Calculated properties

PBEsol run on In2SrSi2 in P4mm, #99 (remark: doubtful) finished: DOS near E_F (about ±0.2 eV) = 0.159 states/eV per atom
LDA run on MoNiSr2S6 in Fm-3m, #225 finished: DOS near E_F (about ±0.2 eV) = 0.781 states/eV per atom
HSE03 run on Cu2O in Pn-3m, #224, +1.2% isotropic strain within the (001) plane finished: calculated direct band gap = 1.767 eV [experiment: unstrained Cu2O (Pn-3m): band gap = 2.17 eV]
r2SCAN run on Sn4C3Ge in R3m, #160 finished: DOS near E_F (about ±0.2 eV) = 0.139 states/eV per atom